Computed values

GaAlPAs [R3m] by PBEsol => ΔH<sub>f</sub> -0.4 eV per atom
LiSbBr<sub>4</sub>, freestanding sheet by PBEsol => effective mass of electrons 0.37 m_e
PtPdGe2 [P21/m], +1.5% uniaxial strain along [010] by LDA => DOS within ~0.2 eV of E<sub>F</sub> 0.261 states/eV per atom
K<sub>2</sub>CuAs [Cmcm], at 1.5 GPa by PBEsol0 => calculated minimum direct band gap 2.697 eV
NaCl-type ZrAs by PBEsol => theoretical density 6.976 g/cm³, average nearest-neighbor distance 2.704 Å, unit-cell parameter a 5.408 Å, shortest interatomic distance involving Zr 2.704 Å [experimental value: a = 5.434 Å (B1)]
TaCoCr [P3m1] by PBE => ΔH<sub>f</sub> 0.2 eV per atom
In5Ga3Te3Se5 [Cm], -3% uniaxial strain along [010] by PBE+D3(BJ) => effective mass of electrons 0.07 m_e
Y<sub>3</sub>InAlN<sub>5</sub> [Cm] by PBE => calculated electronic band gap 1.8 eV